Within r2SCAN, Li2GeS3 (space group No. 9) is found to have a crystal density of 2.49 g/cm³, an energy relative to competing phases of -19 meV atom⁻¹ and a cohesive energy of the solid of 3.68 eV per atom.

K3HTe (space group Pm-3m) was studied in r²SCAN+rVV10, where its crystal density equals 2.76 g/cm³, its energy relative to competing phases equals -37 meV atom⁻¹ and its cohesive energy of the solid equals 2.41 eV per atom.

When K2GeF6 (hexagonal) is measured, the density is 3.32 g/cm³. K2GeF6 (space group No. 186) was studied in r2SCAN, where its crystal density equals 3.38 g/cm³, its energy relative to competing phases equals -64 meV atom⁻¹ and its cohesive energy of the solid equals 4.20 eV per atom.

Within PBEsol, LiCaCd (space group No. 74) is found to have a crystal density of 3.65 g/cm³ and an electronic density of states at the Fermi level N(EF) of 0.66 per eV per atom.